r2SCAN gives chromium vanadate (CrVO<sub>4</sub>) (Pnc2, #30) a density of 4.76 g/cm³ and a cohesive energy of 5.72 eV/atom.